DFT results

formula & space group & system & functional & remark & result \\
\hline
Ta$_{3}$NbV$_{2}$N$_{6}$ & P-6 & - & DFT-HSE06 & - & formation energy -1.17 eV atom⁻¹ \\
MoPt$_{5}$ & P-62m & - & PET-OMAD-S (machine-learned potential) & - & volume per atom 14.9 Å^3/atom \\
ScCdAu$_{4}$ & F-43m & - & DFT-PBEsol & - & volume per atom 18.8 Å^3/atom \\
trigonal selenium & - & (10-10) biaxial strain, ε = -1% & PET-OMat-S+D3(BJ) (machine-learned potential) & - & strain-induced change in total energy 0.574 meV/atom; mean biaxial stress (tension positive) -0.411 GPa \\
AgCuHgSiSe4 & I-4 & - & PET-OMat-S (machine-learned potential) & - & minimum optical phonon frequency ω$_{min}$ at the Γ point (imaginary modes negative) 27.86 cm-1 \\
Pt$_{3}$TeS$_{2}$Se$_{3}$ & Cm & - & HSE06+D3(BJ) & - & theoretical bandgap 0.00 eV \\
InGa$_{7}$Se$_{6}$S$_{2}$ & P3m1 & - & HSEsol+SOC & - & theoretical bandgap 1.66 eV \\
SrHgIn2Ge & I4mm & -2.4% biaxial strain in the (110) plane & rev-vdW-DF2 & - & theoretical bandgap 0.00 eV \\
Al$_{3}$Zn$_{2}$Sn & P4/mmm & - & SOGGA & without LO-TO splitting & top zone-centre optical mode 236 cm-1 \\
KLiBe$_{2}$Bi$_{2}$ & P-3m1 & - & mBEEF & - & theoretical smallest direct gap 0.675 eV \\
Zn$_{4}$Ag$_{4}$Ge & I4/mmm & - & HISS & - & volume per atom 16.4 Å^3/atom \\
ErCu4Zn & F-43m & - & DFT-r2SCAN & doubtful: the run may have ended in a false, metastable or unconverged electronic or spin state & near-Fermi-level density of states (DOS, window half-width ≈ 0.2 eV) 1.596 states/eV per atom; spin polarisation of the electronic states near the Fermi level -72.93 %; maximum spin magnetic moment on a single atom 2.692 Bohr magnetons \\